| Crystal | Case | Theory | Remark | ¹⁷O QCC (C_Q) [MHz] | Electric-field-gradient (EFG) asymmetry η |
|---|---|---|---|---|---|
| amorphous InGaZnO4 (cooled at 3 K/ps) | O atom (bonded to 1 In and 4 Zn; 3.52 Å from the defect) at an O vacancy (charge 0; the missing O was bonded to 2 In and 1 Zn; nearest metals Zn at 1.6 Å, In at 1.9 Å, In at 1.9 Å, Ga at 3.3 Å and Zn at 3.6 Å) | DFT-r2SCAN | such values missed their lab check; a learned potential made the glass | -2.47 | 0.81 |